{"formula": "cristobalite-like GeSe2", "sg": "I-42d", "case": "Pb_Ge center, optimal growth conditions for doping, Pb at -1.36 eV and Ge at -0.9 eV on a chemical-potential scale where the pure elements are 0", "xc": "r2SCAN+rVV10 with HSE06 band edges", "remark": "not checked against measurements", "E_f(q = +2, EF = E_VBM) [eV]": 1.41, "E_f(q = +1, EF = E_VBM) [eV]": 1.58, "E_f(q = 0, EF = E_VBM) [eV]": 1.18, "E_f(q = -1, EF = E_VBM) [eV]": 2.75, "E_f(q = -2, EF = E_VBM) [eV]": 4.31, "midgap formation energy [eV]": 1.18}